the gas-phase reaction [AlH2(SMe)]2 → 2 AlH2(SMe) / a collision-limit estimate on ωB97M(2)//PBE0-D3(BJ) (remark: not checked against measurements) / upper limit of log10 k∞ (k∞ in s⁻¹) at 200 °C -0.4 / upper limit of log10 k∞ (k∞ in s⁻¹) at 300 °C 3.0 / upper limit of log10 k∞ (k∞ in s⁻¹) at 400 °C 5.4
the gas-phase reaction PMe2(OSiMe3) → PMe2 + OSiMe3 / a collision-limit estimate on ωB97M(2)//PBE0-D3(BJ) (remark: not checked against measurements) / upper limit of log10 k∞ (k∞ in s⁻¹) at 200 °C -27.2 / upper limit of log10 k∞ (k∞ in s⁻¹) at 300 °C -19.0 / upper limit of log10 k∞ (k∞ in s⁻¹) at 400 °C -13.2
gas-phase reaction [GaBr]2 → 2 GaBr / a collision-limit estimate on r2SCAN-D4//PBE0-D3(BJ) (remark: not checked against measurements) / upper limit of log10 k∞ (k∞ in s⁻¹) at 200 °C 9.1 / upper limit of log10 k∞ (k∞ in s⁻¹) at 300 °C 10.4 / upper limit of log10 k∞ (k∞ in s⁻¹) at 400 °C 11.3
gas-phase reaction LaCl2(OEt) → LaCl2 + OEt / a collision-limit estimate on ωB97M(2)//PBE0-D3(BJ) (remark: not checked against measurements) / upper limit of log10 k∞ (k∞ in s⁻¹) at 200 °C -35.3 / upper limit of log10 k∞ (k∞ in s⁻¹) at 300 °C -25.8 / upper limit of log10 k∞ (k∞ in s⁻¹) at 400 °C -19.1
gas-phase reaction HfF4(NHMe2) → HfF4 + HNMe2 / a collision-limit estimate on ωB97M(2)//PBE0-D3(BJ) (remark: not checked against measurements) / upper limit of log10 k∞ (k∞ in s⁻¹) at 200 °C 4.8 / upper limit of log10 k∞ (k∞ in s⁻¹) at 300 °C 7.1 / upper limit of log10 k∞ (k∞ in s⁻¹) at 400 °C 8.7
the gas-phase reaction B(SiH3)3 → B(SiH3)2 + SiH3 / a collision-limit estimate on CCSD(T)//PBE0-D3(BJ) (remark: not checked against measurements) / upper limit of log10 k∞ (k∞ in s⁻¹) at 200 °C -19.2 / upper limit of log10 k∞ (k∞ in s⁻¹) at 300 °C -12.7 / upper limit of log10 k∞ (k∞ in s⁻¹) at 400 °C -8.2
gas-phase reaction WOF4(NMe3) → WOF4 + NMe3 / a collision-limit estimate on PBE0-D3(BJ) (remark: not checked against measurements) / upper limit of log10 k∞ (k∞ in s⁻¹) at 200 °C 7.0 / upper limit of log10 k∞ (k∞ in s⁻¹) at 300 °C 8.9 / upper limit of log10 k∞ (k∞ in s⁻¹) at 400 °C 10.3
gas-phase reaction SnH(NMe2)3 → Sn(NMe2)3 + H / a collision-limit estimate on PBE0-D3(BJ) (remark: not checked against measurements) / upper limit of log10 k∞ (k∞ in s⁻¹) at 200 °C -12.6 / upper limit of log10 k∞ (k∞ in s⁻¹) at 300 °C -7.5 / upper limit of log10 k∞ (k∞ in s⁻¹) at 400 °C -3.9